DFT results

hydroxylated α-cristobalite SiO2(101) (4.9 OH/nm², single silanols), etch step (*CH2)2(*O)SiF + H(g) → (*CH2)2SiF• + *OH (H• breaking the Si-O back bond, from the O side; CH2 in place of two of the site's O neighbours), 1.63 nm² surface cell by r²SCAN+rVV10 -> O-H distance at the transition state (a bond that the reaction forms) 1.14 Å, silicon–oxygen separation in the transition state for the bond that breaks 1.83 Å, lower bound on the imaginary frequency of the transition state 749 cm^-1